When pyrochlore Ca$_{2}$Ta$_{2}$O$_{7}$ is calculated with MACE-MPA-0+D3(BJ) (machine-learned potential), the E$_{form}$ is -3.3 eV atom⁻¹.